DFT results

langasite-type Ca₃Ga₃Si₂TaO₁₄, N_O (next to 1 Ga and 1 Si), site fraction 1/28 by SOGGA11-X (remark: doubtful) => calculated widest gap in the density of states around E_F 5.183 eV